Simulation summary

According to scalar-relativistic LDA, a free pair of neutral chlorine and palladium atoms (head-on approach along the lowest potential curve found, at the stated c.m. energy) (remark: not checked against measurements) has an internuclear separation at closest approach for E = 1000 eV of 0.560 angstrom and an internuclear separation at closest approach for E = 3000 eV of 0.3831 angstrom.
At the scalar-relativistic PBE0 level, a free pair of neutral nitrogen and sodium atoms (head-on approach along the lowest potential curve found, at the stated c.m. energy) (remark: not checked against measurements) shows an internuclear separation at closest approach for E = 1 eV of 1.617 angstrom, an internuclear separation at closest approach for E = 3 eV of 1.472 angstrom, an internuclear separation at closest approach for E = 10 eV of 1.190 angstrom, an internuclear separation at closest approach for E = 30 eV of 0.893 angstrom, an internuclear separation at closest approach for E = 100 eV of 0.638 angstrom and an internuclear separation at closest approach for E = 300 eV of 0.4515 angstrom.
At the scalar-relativistic PBE0 level, a free pair of neutral fluorine and tungsten atoms (head-on approach along the lowest potential curve found, at the stated c.m. energy) (remark: not checked against measurements) shows an internuclear separation at closest approach for E = 300 eV of 0.694 angstrom, an internuclear separation at closest approach for E = 1000 eV of 0.4947 angstrom and an internuclear separation at closest approach for E = 3000 eV of 0.3381 angstrom.
According to scalar-relativistic r²SCAN, a free pair of neutral copper and gallium atoms (head-on approach along the lowest potential curve found, at the stated c.m. energy) (remark: not checked against measurements) has an internuclear separation at closest approach for E = 1000 eV of 0.554 angstrom and an internuclear separation at closest approach for E = 3000 eV of 0.3892 angstrom.